The reaction As-As + HCl → As-Cl + H-As of one molecule with one As-As bond in As2Se3 glass (at one 2.52 Å bond picked as typical, with the attacked As bonded to 2 Se and 1 As, and the leaving As to 2 Se and 1 As at angles of 93° and 106° to the bond, before the molecule comes) was studied in r2SCAN+rVV10 (remark: a learned potential made the glass), where its QTAIM charge of the attacked As center equals 0.33 e and its Bader charge on the leaving As atom equals 0.30 e.
The vacancy-W pair (VIn–WIn) in bixbyite In2O3 [Ia-3] (charge +1, spin 1/2, on the In site with 6 O at a mean 2.18 Å and the In site with 6 O at a mean 2.19 Å, about C1 symmetry, nucleus: In with 6 O at 2.15 to 2.20 Å, 4.51 Å from the atom with the most spin) was studied in HSE06 (remark: this charge is never the stable one; the isotropic part lacks core polarization), where its A(¹¹⁵In) principal value (smallest in magnitude) equals -18.8 MHz, its intermediate-magnitude principal value of the ¹¹⁵In hyperfine tensor equals -21.9 MHz and its ¹¹⁵In HFC tensor principal value of greatest magnitude equals -22.1 MHz.
Within r2SCAN+rVV10//rev-vdW-DF2, the surface step OH_ads → H_ads + O_ads on D0_23-ZrAl3(110) (Al-terminated) (remark: the same calculation in rev-vdW-DF2 missed its lab check) is found to have an activation barrier relative to the adsorbed reactant of 1.08 eV.
Within r2SCAN+rVV10, one Ar atom in amorphous Zr2Al2O7 (at one cell's bottleneck, in a ring of 1 Al, 4 Zr and 5 O atoms, centred 1.73 Å from the nearest atom of the undisturbed glass, closest contact Ar to O 2.38 Å, at the transition state) (remark: a learned potential made the glass; bonds of the glass change; a lower path may be missing) is found to have a Bader charge on Ar of -0.03 e, a displacement of the most displaced atom of the amorphous host of 1.06 Å, a distortion energy of the glass matrix of 3.11 eV and a strain energy remaining after removal of the gas of 0.16 eV.
the aqueous cleavage of the Ge-H bond of Ge(GeH3)3-H (a cluster model of germanium) by HF with H3O⁺ (3 further explicit waters, etchant at 1 mol/L, its parts already together, direct path with no adduct) was studied in LC-ωPBE-D3(BJ)/SMD//B3LYP-D4 (remark: this method missed its lab check; the change with temperature is unreliable; ωB97M-V's barriers for Ge and SiGe are far above those from measured etch rates), where its log10 of the Eyring rate constant per bond (s⁻¹) at 80 °C and 1 M preassociated etchant equals -8.7.
Zn at the Σ9 (114)[1-10] symmetric tilt grain boundary in fcc Rh (substitutional at Rh site, 3.26 solute atoms/nm²) was studied in r2SCAN + Landauer transport (remark: this method missed its lab check on pure metals' clean boundaries; may not be converged), where its excess specific resistance relative to the clean boundary equals 0.181 fΩ m², its specific resistance (resistance × area) equals 0.591 fΩ m², its electron reflection coefficient R (mean) equals 58.3 % and its specific Landauer conductance (per unit area) equals 0.9872 ×10¹⁵ S/m².
Within RPBE//r2SCAN+rVV10, the reaction O(surface) + 2 HF(g) → 2 F(surface) + H2O(g) on restructured fluorinated hexagonal La2O3(0001) bearing F, with 3.3 O per nm² each replaced by 2 F (surface unit cell of 1.20 nm²) (remark: not checked against measurements; a rebuilt layer, which a real surface needn't reach; the slab may be too thin) is found to have a mean ΔE_rxn from zero up to this coverage of -1.67 eV and an average ΔE of reaction over the coverage range from 2.5 per nm² to the present coverage of -1.86 eV.
the gas-phase dissociative electron attachment e⁻ + TeH(NEt2) → Te(NEt2)⁻ + H was studied in ωB97M-V//ωB97X-D3(BJ) (remark: not checked against measurements), where its reaction threshold energy from thermochemistry at 0 K equals 0.83 eV.
Within r2SCAN+rVV10, the 2H polytype of WS2 (P63/mmc) with antimony replacing 6.25% of the sulfur (2.3×10²¹ dopant atoms per cm³) (3D bulk layered phase, charge-neutral ordered dopants, undoped r2SCAN+rVV10 cell, 3m dopant site) (remark: not checked against measurements) is found to have a ⟨dNN⟩ around Sb of 2.752 Å, a Sb offset from the regular lattice position of 0.39 Å, a magnetic moment per dopant atom of 0.56 μ_B and an average first-shell distance around the replaced atom in the undoped lattice of 2.409 Å.
Within HSE06, the Y-C pair (YAl–CO) in sapphire (Al2O3) (+1 charge state, S = 1/2, symmetry close to C1) (remark: a lower, rearranged state exists) is found to have a total spin population on the Al atoms of 0.07 electrons, a total spin population on the C atoms of 0.70 electrons, a total spin population on the O atoms of 0.19 electrons and a total spin population on the Y atoms of 0.04 electrons.
rhodium interstitial in amorphous Si4O5N2 (q = +3, EF = Eg/2 above the VBM, average of the lowest-energy sites of all cells) was studied in r2SCAN+rVV10 on r2SCAN geometries (remark: not checked against measurements; a learned potential made the glass), where its solution energy referenced to bulk Rh equals 8.59 eV and its incorporation energy relative to an isolated Rh atom equals 2.80 eV.
Within HSE06, interstitial molecular N2 in amorphous gallium zinc oxide (Ga:Zn = 1:1) (relative to N2 in the gas phase, for EF at the conduction band minimum) (remark: a learned potential made the glass; not checked against measurements; without dispersion) is found to have a SD of E_f over sites next to voids (q = 0) of 0.30 eV.
An isolated 1.91 nm thick (110) slab of ZrSi2 [Cmcm] (32 atomic layers, symmetric Si termination, as-cut d12 = 0.37 Å to the subsurface Si layer) was studied in PBEsol on rescaled r2SCAN geometries (remark: this method missed its lab check on elements' work functions), where its WF equals 4.93 eV.
The zinc impurity atom on the (111) facet of Cu [Fm-3m] (Zn adsorbed at a threefold hcp site on the terrace, one every 7.6 Å along the step direction, unreconstructed (332) vicinal with 11.7 Å wide terraces and close-packed type-B steps (triangular microfacets)) was studied in PBEsol, where its height relative to the unrelaxed terrace equals 1.85 Å and its closest Zn-Cu contact equals 2.41 Å.
A Co dopant on a Si site (CoSi) in zinc-blende Ge0.5Si0.5 (ordered structure, neutral charge state with 1 unpaired electron) was studied in HSE06 (partly with r2SCAN force constants) + T-matrix and Boltzmann transport (remark: the same calculation in r2SCAN missed its lab check; leaves out scattering by the defect's spin or reorientation; rough, as its electronic state depends on the k-points; the real, disordered material conducts heat much less well), where its lattice thermal conductivity (LTC) with 1 × 10^17 defects/cm^3 at T = 300 K equals 130 W/m·K, its lattice component of the thermal conductivity at 300 K with 1 × 10¹⁸ defects per cm³ equals 117 W/m·K, its lattice thermal conductivity κl (300 K, 1e19 defects/cm³) equals 78.1 W/m·K and its kph (300 K, defect conc. 1e20 cm⁻³) equals 31.2 W/m·K.
Within PBE0-D3(BJ)//ωB97X-D3(BJ), gas-phase Ir(Me-amd)(CO)2 + O -> Ir(CH3NC(CH2)NCH3)(CO)2 + OH (Me-amd: N,N'-dimethylacetamidinate) (remark: the same calculation in ωB97M-V missed its lab check on activation energies) is found to have a Δ‡H at 298 K (triplet PES, referenced to separated reactants) of -29.6 kJ/mol.